Calculated properties

Calculations on the NbSiY (100) surface [P4/nmm] (11.9 Å film) with DFT-LDA yield a workfunction of 3.82 eV. With DFT (PBEsol), we obtain for the Al3Cu2Ru (110) surface [P4/mmm] (12.8 Å film) a workfunction of 4.72 eV.